Calculated properties

Task: estimate the B3LYP-D4/C-PCM with no outer waters result for CuI<sub>2</sub>(H<sub>2</sub>O)⁻ (aq) (distorted trigonal planar, singlet).
Answer: highest ν<sub>harm</sub> 3835 cm^-1

Q: What does HSE06 on r²SCAN geometries give for an O atom (of a hydroxyl; neighbours Ga at 1.88 Å (which has 4 O), In at 2.21 Å (6 O); H at 1.000 Å; 1.0 Å from the defect) at interstitial H (charge +1; as a hydroxyl; nearest metals Ga at 2.3 Å, In at 2.6 Å, Ga at 2.8 Å, Ga at 2.8 Å and Ga at 2.9 Å) in amorphous indium gallium zinc oxide with an atomic ratio of In:Ga:Zn = 1:2:1 (remark: such values missed their lab check; a learned potential made the glass)?
A: The electric quadrupole coupling constant C_Q of the O-17 nucleus is 5.33 MHz and the quadrupole asymmetry parameter η is 0.65.

Task: estimate the r²SCAN+rVV10 result for an O atom (in CHO2; bonded to C, and to In of the surface; accepting an H bond from O; one of 2 alike) of reacted HCOOH (split into CHO2 (on In) and H (on O)) on hydroxylated (111) surface of bixbyite-type In<sub>2</sub>O<sub>3</sub> with a bridging OH coverage of 3.4 nm⁻² (adsorbate coverage of 0.56 per nm²) (remark: other products may be lower).
Answer: d(O–C) 1.27 Å, adsorbate–substrate bond distance d(O–In) 2.29 Å, H···A hydrogen-bond length (accepted from O) 1.75 Å and height relative to the topmost heavy atom of the surface before adsorption 0.5 Å

Q: What does rev-vdW-DF2//r²SCAN+rVV10 give for initially bare ZrN(100), after adsorbing 1.2 S per nm² (0.84 nm² cell)?
A: The work function is 3.97 eV and the ΔΦ relative to the unmodified surface is 1.25 eV.

Task: estimate the HSE06 result for zinc on the gallium site next to indium on the gallium site in beta-Ga<sub>2</sub>O<sub>3</sub> (No. 12) (charge 0, spin 1/2, on the Ga site with 4 O at a mean 1.84 Å and the Ga site with 6 O at a mean 2.00 Å, about Cs symmetry, nucleus: In with 6 O at 2.07 to 2.20 Å, part of the defect, 3.7 Å from the atom with the most spin) (remark: the isotropic part lacks core polarization).
Answer: A(¹¹⁵In) principal value (smallest in magnitude) -5.66 MHz, intermediate-magnitude principal value of the ¹¹⁵In hyperfine tensor -6.07 MHz and principal ¹¹⁵In hyperfine coupling constant of largest magnitude -6.60 MHz

Q: What does HSE06 band edges on the r²SCAN+rVV10 line-up give for a capacitor at V = 0 (film: wurtzite Zn<sub>0.67</sub>Mg<sub>0.33</sub>O (0001), both electrodes: IrAl (001) with Al termination) (film 8 cation planes thick, ordered alloy with zigzag chains of the rarer cation, CsCl-type IrAl electrodes strained to fit it, single polarization domain) (remark: this method missed its lab check; the electrode is strained by up to 6.2%; an interface reacted; a band edge is near the Fermi level in r2SCAN+rVV10, so carriers may spill into the film)?
A: The electron barrier height for polarization directed away from the interface is -0.44 eV, the electron SBH at the interface on the head side of the polarization vector is 0.23 eV, the hole barrier height for polarization directed away from the interface is 3.88 eV and the Φ<sub>p</sub> (P pointing toward the interface) is 3.21 eV.

Q: What does PBEsol on HSE06 geometries give for tungsten on the hafnium site next to nitrogen on the oxygen site in HfZrO<sub>4</sub> (No. 7) (polar orthorhombic phase, Hf and Zr in alternate (001) planes, charge -1, spin 1, on the O site with 2 Hf and 2 Zr at a mean 2.19 Å, about C1 symmetry, nucleus: Zr with 6 O at 2.07 to 2.27 Å and 1 N at 2.09 Å, 3.4 Å from the atom with the most spin) (remark: not checked against measurements)?
A: The ⁹¹Zr quadrupole coupling constant C<sub>Q</sub> is 28.5 MHz.

Q: What does HSE06+D3(BJ)//r²SCAN+rVV10 give for a supported Mg_4 cluster on bare InP(110) (most stable structure located, not reacted with the substrate) (remark: the same calculation in r2SCAN+rVV10 missed its lab check; a much lower form may have been missed; rests on an intact structure that is metastable against reacting with the surface; the flat form isn't level)?
A: The cohesive energy per atom of the adsorbed cluster, including its bonding to the surface, vs. free atoms (positive = bound) is 1.58 eV and the ΔE of fission into supported clusters of size 2 and 2 is 0.20 eV.

Q: What does binary-encounter-Bethe (BEB) theory on G0W0 levels//ωB97X-D3(BJ) give for gaseous YCp2(SiH3) (name: bis(cyclopentadienyl)(silyl)yttrium) (remark: not checked against measurements)?
A: The σ<sub>ion</sub> (total, electron impact, 50 eV) is 33.0 Å², the σ<sub>ion</sub> (total, electron impact, 70 eV) is 34.0 Å², the σ<sub>ion</sub> (total, electron impact, 100 eV) is 32.3 Å², the σ<sub>ion</sub> (total, electron impact, 200 eV) is 24.9 Å², the σ<sub>ion</sub> (total, electron impact, 500 eV) is 14.3 Å² and the σ<sub>ion</sub> (total, electron impact, 1000 eV) is 8.60 Å².

Q: What does PBEsol give for a supported In_3 cluster on bare RuO<sub>2</sub>(110) (lowest in energy among the flat-lying isomers) (remark: the slab's magnetism may be an artefact)?
A: The min. d(In–In), intracluster is 3.08 Å, the distance to the nearest surface O atom is 2.12 Å, the cluster charge by Bader (QTAIM) partitioning is 2.03 e, the Σm_Hirshfeld over the cluster atoms (spin only) is 0.0 μ_B and the cluster/support interaction energy with the isolated cluster kept at its adsorbed geometry (positive for attraction) is 6.27 eV.

Q: What does transition-state theory with Eckart tunneling on PBE0-D3(BJ)//ωB97X-D3(BJ) give for the gas-phase oxidative addition CuCp + CH3OH → CuH(CH3O)Cp (remark: the same calculation in ωB97M-V missed its lab check on rates; may be far slower at low pressure)?
A: The log10 of the high-pressure-limit rate constant (cm³ molecule⁻¹ s⁻¹) at 100 °C is -23.8, the log10 of the high-pressure-limit rate constant (cm³ molecule⁻¹ s⁻¹) at 200 °C is -21.6, the log10 of the high-pressure-limit rate constant (cm³ molecule⁻¹ s⁻¹) at 300 °C is -20.2 and the log10 of the high-pressure-limit rate constant (cm³ molecule⁻¹ s⁻¹) at 400 °C is -19.1.

Q: What does transition-state theory on PBE0-D3(BJ) on r²SCAN+rVV10 geometries give for one Cl2 molecule in amorphous SiO2 with one OH group to six Si (modelled as Si36O75H6) (remark: not checked against measurements; the glass is a bond-switching model; may hold only below about 10^3 Pa; uncertain by an order of magnitude or more; a real film may be far more permeable; in some cells a lower path may be missing, or counted from a lower form of the glass)?
A: The log10 of the permeability coefficient in mol/(m·s·Pa) at infinite dilution and 25 °C, median over 5 simulation cells is -39.4.

Task: estimate the HSE06 on r²SCAN geometries result for InN (hexagonal, P63mc) with 6.25% Sn occupancy on the In site (2.0×10²¹ cm⁻³) (periodically doped with neutral impurities, r2SCAN cell parameters from before doping, excluding SOC) (remark: this method missed its lab check).
Answer: E<sub>F</sub> − E<sub>VBM</sub> 2.571 eV, optical band gap widening 2.191 eV, electron effective mass from the plasma frequency 0.512 m0 and unscreened plasma energy ħω_p 2.32 eV

Q: What does r²SCAN+rVV10 give for wurtzite AlN with 8.33% Y on the cation sublattice ((0001) film, -3% biaxial strain, one Al<sub>44</sub>Y<sub>4</sub>N<sub>48</sub> SQS, lowest-barrier unconstrained switching path found, 48 f.u.)?
A: The cell volume per cation at the saddle point is 21.40 Å^3, the saddle-point c/a ratio is 1.706 and the calculated band gap (at the transition state) is 3.95 eV.

Q: What does HSE06//r²SCAN+rVV10 give for the removal of one surface atom as SiF4(g) on reconstructed α-cristobalite SiO<sub>2</sub>(101) with NH<sub>2</sub>, after adsorbing 3.7 HF per nm² (A = 1.63 nm² per surface cell) (remark: not checked against measurements; an upper bound; the surface is metastable, as it has a lower form)?
A: The energy of removal at the most favourable site found, using surface ligands where any are needed is 9.47 eV.

Q: What does r2SCAN give for a Ga atom (with a share of the trapped electrons; neighbours O at 1.84, 1.88 and 1.92 Å; nearest metal Zn at 2.53 Å; 1.54 Å from the defect) at an O vacancy (charge 0; the missing O was bonded to 2 Ga and 2 Zn; nearest metals Ga at 1.5 Å, Zn at 1.5 Å, Ga at 1.9 Å, Zn at 2.9 Å and Ga at 3.5 Å) in amorphous ternary oxide containing gallium and zinc in a mole ratio of 1 to 2 (remark: such values missed their lab check; a learned potential made the glass; the sign means little, as η is near 1)?
A: The ⁷¹Ga quadrupolar coupling constant C_Q is 14.2 MHz and the quadrupole asymmetry parameter η is 0.88.